Computed values

When FNaO<sub>3</sub>W (P2<sub>1</sub>, no. 4) is calculated with the Bethe-Salpeter equation (on r²SCAN's bands), the E<sub>b</sub>^BSE (lowest singlet exciton) is 0.935 eV, the energy of the first bright exciton relative to the lowest singlet exciton is 516 meV, the splitting between the lowest singlet and the first non-dark singlet is 0.000 meV, the total oscillator strength f<sub>tot</sub> of the first bright exciton is 0.47 per nm³, the oscillator strength of the first bright exciton along its strongest polarization direction is 1.4 per nm³ and the exciton singlet–triplet splitting is 203.6 meV.
We ran the Bethe-Salpeter equation (on r²SCAN's bands) on ScHO (F-43m) and found that its E<sub>b</sub>^BSE (lowest singlet exciton) is 0.600 eV, its energy of the first bright exciton relative to the lowest singlet exciton is 34 meV, its total oscillator strength f<sub>tot</sub> of the first bright exciton is 16.28 per nm³, its oscillator strength of the first bright exciton along its strongest polarization direction is 16.3 per nm³ and its exciton singlet–triplet splitting is 45.8 meV.
When H<sub>2</sub>Na<sub>6</sub>STe (Fm-3m, no. 225) is calculated with the Bethe-Salpeter equation (on r²SCAN's bands), the E<sub>b</sub>^BSE (lowest singlet exciton) is 0.442 eV, the energy of the first bright exciton relative to the lowest singlet exciton is 0.000 meV, the total oscillator strength f<sub>tot</sub> of the first bright exciton is 8.61 per nm³, the oscillator strength of the first bright exciton along its strongest polarization direction is 8.6 per nm³ and the exciton singlet–triplet splitting is 234.6 meV.
When Ca<sub>2</sub>NNbO<sub>3</sub> (Pca2<sub>1</sub>, no. 29) is calculated with the Bethe-Salpeter equation (on r²SCAN's bands), the E<sub>b</sub>^BSE (lowest singlet exciton) is 0.514 eV, the energy of the first bright exciton relative to the lowest singlet exciton is 0.000 meV, the splitting between the lowest singlet and the first non-dark singlet is 0.000 meV, the total oscillator strength f<sub>tot</sub> of the first bright exciton is 1.15 per nm³, the oscillator strength of the first bright exciton along its strongest polarization direction is 3.5 per nm³ and the exciton singlet–triplet splitting is 190.5 meV.
We ran the Bethe-Salpeter equation (on r²SCAN's bands) on NH4CuMoS4 (I-4) and found that its E<sub>b</sub>^BSE (lowest singlet exciton) is 0.754 eV, its energy of the first bright exciton relative to the lowest singlet exciton is 287 meV, its splitting between the lowest singlet and the first non-dark singlet is 0.000 meV, its total oscillator strength f<sub>tot</sub> of the first bright exciton is 0.52 per nm³, its oscillator strength of the first bright exciton along its strongest polarization direction is 0.8 per nm³ and its exciton singlet–triplet splitting is 175.0 meV.
When KNaHg2F6 (R3) is calculated with the Bethe-Salpeter equation (on r²SCAN's bands), the E<sub>b</sub>^BSE (lowest singlet exciton) is 0.890 eV and the exciton singlet–triplet splitting is 226.1 meV.
When cubic perovskite BaO<sub>3</sub>Zr (gap: G0W0) is calculated with the Bethe-Salpeter equation (on r²SCAN's bands), the E<sub>b</sub>^BSE (lowest singlet exciton) is 0.346 eV, the energy of the first bright exciton relative to the lowest singlet exciton is 19 meV, the splitting between the lowest singlet and the first non-dark singlet is 19 meV, the total oscillator strength f<sub>tot</sub> of the first bright exciton is 2.22 per nm³, the oscillator strength of the first bright exciton along its strongest polarization direction is 2.2 per nm³ and the exciton singlet–triplet splitting is 23.9 meV.
We ran the Bethe-Salpeter equation (on r²SCAN's bands) on F<sub>6</sub>Ga<sub>2</sub>Si (P-3m1, no. 164) and found that its E<sub>b</sub>^BSE (lowest singlet exciton) is 1.006 eV, its energy of the first bright exciton relative to the lowest singlet exciton is 0.000 meV, its splitting between the lowest singlet and the first non-dark singlet is 0.000 meV, its total oscillator strength f<sub>tot</sub> of the first bright exciton is 16.27 per nm³, its oscillator strength of the first bright exciton along its strongest polarization direction is 24.4 per nm³ and its exciton singlet–triplet splitting is 1801.9 meV.
When monoclinic Li2CeBr2Cl4 (C2/m) is calculated with the Bethe-Salpeter equation (on r²SCAN's bands), the E<sub>b</sub>^BSE (lowest singlet exciton) is 1.332 eV, the energy of the first bright exciton relative to the lowest singlet exciton is 543 meV, the total oscillator strength f<sub>tot</sub> of the first bright exciton is 0.15 per nm³, the oscillator strength of the first bright exciton along its strongest polarization direction is 0.4 per nm³ and the exciton singlet–triplet splitting is 13.3 meV.
When S<sub>4</sub>Se<sub>4</sub>Si<sub>3</sub>Ti (P-4, no. 81) is calculated with the Bethe-Salpeter equation (on r²SCAN's bands), the E<sub>b</sub>^BSE (lowest singlet exciton) is 0.277 eV, the energy of the first bright exciton relative to the lowest singlet exciton is 0.000 meV, the total oscillator strength f<sub>tot</sub> of the first bright exciton is 0.18 per nm³ and the exciton singlet–triplet splitting is 45.3 meV.
When proton-ordered ice Ic (H<sub>2</sub>O) (gap: G0W0) is calculated with the Bethe-Salpeter equation (on r²SCAN's bands), the E<sub>b</sub>^BSE (lowest singlet exciton) is 2.103 eV, the energy of the first bright exciton relative to the lowest singlet exciton is 0.000 meV and the total oscillator strength f<sub>tot</sub> of the first bright exciton is 4.21 per nm³.
We ran the Bethe-Salpeter equation (on r²SCAN's bands) on trigonal Rb2KH2(BH4) (P3m1) and found that its E<sub>b</sub>^BSE (lowest singlet exciton) is 1.334 eV, its energy of the first bright exciton relative to the lowest singlet exciton is 0.000 meV, its total oscillator strength f<sub>tot</sub> of the first bright exciton is 3.05 per nm³, its oscillator strength of the first bright exciton along its strongest polarization direction is 4.6 per nm³ and its exciton singlet–triplet splitting is 502.4 meV.
When Cl<sub>3</sub>Li<sub>6</sub>N (I4/m, no. 87) is calculated with the Bethe-Salpeter equation (on r²SCAN's bands), the E<sub>b</sub>^BSE (lowest singlet exciton) is 0.674 eV, the energy of the first bright exciton relative to the lowest singlet exciton is 0.000 meV, the total oscillator strength f<sub>tot</sub> of the first bright exciton is 0.58 per nm³ and the exciton singlet–triplet splitting is 125.7 meV.
We ran the Bethe-Salpeter equation (on r²SCAN's bands) on AsBaS<sub>3</sub> (P2<sub>1</sub>/c, no. 14) (gap: HSE06) and found that its E<sub>b</sub>^BSE (lowest singlet exciton) is 0.717 eV, its energy of the first bright exciton relative to the lowest singlet exciton is 0.000 meV, its splitting between the lowest singlet and the first non-dark singlet is 0.000 meV, its total oscillator strength f<sub>tot</sub> of the first bright exciton is 0.14 per nm³, its oscillator strength of the first bright exciton along its strongest polarization direction is 0.4 per nm³ and its exciton singlet–triplet splitting is 470.3 meV.
We ran the Bethe-Salpeter equation (on r²SCAN's bands) on F<sub>5</sub>Hg<sub>2</sub>OTa (P1, no. 1) and found that its E<sub>b</sub>^BSE (lowest singlet exciton) is 0.900 eV, its energy of the first bright exciton relative to the lowest singlet exciton is 0.000 meV, its splitting between the lowest singlet and the first non-dark singlet is 0.000 meV, its total oscillator strength f<sub>tot</sub> of the first bright exciton is 4.51 per nm³, its oscillator strength of the first bright exciton along its strongest polarization direction is 13.5 per nm³ and its exciton singlet–triplet splitting is 799.2 meV.
When CaF<sub>2</sub>I<sub>2</sub>Sr (P4mm, no. 99) is calculated with the Bethe-Salpeter equation (on r²SCAN's bands), the E<sub>b</sub>^BSE (lowest singlet exciton) is 0.673 eV, the energy of the first bright exciton relative to the lowest singlet exciton is 0.000 meV, the total oscillator strength f<sub>tot</sub> of the first bright exciton is 2.17 per nm³, the oscillator strength of the first bright exciton along its strongest polarization direction is 3.3 per nm³ and the exciton singlet–triplet splitting is 141.2 meV.